Calculated properties

According to r2SCAN+rVV10, the reaction Si-H + HBr → Si-Br + H2 of one molecule with one Si-H bond in a-SiN:H with 20 at.% H (Si44N62H26 model) (at one 1.48 Å bond picked as typical, with the attacked Si bonded to 1 H and 3 N, and the leaving H to 1 Si, before the molecule comes) (remark: the glass is a bond-switching model) has a Bader charge on the attacked Si atom of 2.99 e and a Bader charge on the leaving H atom of -0.68 e. At the r2SCAN+rVV10 with HSE06 band edges level, Si at the Mo position in molybdenite (MoS2) (P63/mmc, #194) shows a highest thermodynamically stable charge state of 0.00 e and a lowest stable charge state of -2 e.